crystal & space group & system & method & remark & formation enthalpy [eV/atom] \\
\hline
CoTi2Sc & P21/m, no. 11 & - & DFT (r2SCAN) & - & -0.12 \\
Cr2V & Fd-3m, no. 227 & - & hybrid DFT (HSE06) & doubtful: it includes the strain energy of another functional's geometry & 0.80 \\
HgZnMg4As4 & P3m1, no. 156 & (1,1) superlattice & DFT (LDA) & doubtful: it includes the strain energy of another functional's geometry & -0.42 \\
Ta2SiGe3 & Amm2, no. 38 & - & BEEF-vdW & doubtful: it includes the strain energy of another functional's geometry & -0.16 \\
SrNi2GaSi & P4/nmm & - & DFT (r2SCAN) & - & -0.47 \\
CuAgP2N4 & P2221 & 2 + 2 superlattice & DFT (PBEsol) & doubtful: two programs disagree under PBEsol & -0.21 \\
FeNiGe2 & P6/mmm & 1 + 1 superlattice & DFT (r2SCAN) & doubtful & -0.10 \\
GaYSi2 & P4/mmm, no. 123 & - & r²SCAN+rVV10 & doubtful: it includes the strain energy of another functional's geometry & -0.30 \\
RuOsN4 & P2/m, no. 10 & (1,1) superlattice & MS-B86bl & - & 0.67 \\
V4C2SnGe & P-3m1 & 2 + 2 superlattice & hybrid DFT (HSE06) & doubtful: it includes the strain energy of another functional's geometry & -0.50 \\
AgCuAs2S2 & P21/c, no. 14 & (2,2) superlattice & hybrid DFT (HSE06) & doubtful: it includes the strain energy of another functional's geometry & -0.18 \\
InHg2LiSe2S2 & P-4, no. 81 & (2,2) superlattice & MACE-MPA-0 (machine-learned potential) & - & -0.54 \\
AlWMoNb & P4/mmm, no. 123 & (1,1) superlattice & PET-MAD-S 1.6 (machine-learned potential) & - & -0.02 \\
Al2Ta3Zr & Fmm2, no. 42 & - & DFT (r2SCAN) & - & -0.23 \\
YbPtSb & F-43m & - & LAK & - & -1.10 \\
ZnSiSbAs & I212121, no. 24 & (1,1) superlattice & DFT (r2SCAN) & - & -0.11 \\
ZrScCu2Si2 & P21/m & 1 + 1 superlattice & DFT (r2SCAN) & - & -0.69 \\
BiCu2Ca2Sb & P-4m2, no. 115 & (2,2) superlattice & DFT (PBEsol) & - & -0.56 \\
GaPd2CaSr & C2, no. 5 & (1,1) superlattice & hybrid DFT (HSE06) & doubtful: it includes the strain energy of another functional's geometry & -0.81 \\
Rh4CuAl3 & Pmmm & - & DFT (PBEsol) & - & -0.82 \\
Pt3Zn3Ta2 & Pmm2, no. 25 & (1,1) superlattice & DFT (r2SCAN) & - & -0.38 \\
VWNi8 & Pmmn & 2 + 2 superlattice & DFT (r2SCAN) & - & -0.02 \\
1T-PtSe2 & P-3m1 & - & r²SCAN+D3(BJ) & - & -0.45 \\
ZnNi2IrHf4 & R-3m, no. 166 & - & DFT (r2SCAN) & - & -0.56 \\